one Cl2 molecule on free-standing monolayer h-BN with a ten-atom hole (two fused rings) whose 8 rim atoms each carry one H, defect relaxes to a structure with nonequivalent sides, one referred to as upper, at the TS for threading through | r2SCAN+rVV10 (remark: the molecule can also react with the sheet) | calculated Γ-point energy gap Eg in a supercell with 94 sheet atoms: 1.72 eV